Calculated properties

Calculations on orthorhombic Ba2Ca3Mg2 (space group Cmmm) with r2SCAN+rVV10 yield a density of 2.50 g/cm3, an energy relative to the most stable decomposition products of 42 meV atom⁻¹, an energy of cohesion of 2.12 eV/atom and a density of states at the Fermi level of 1.11 per eV per atom.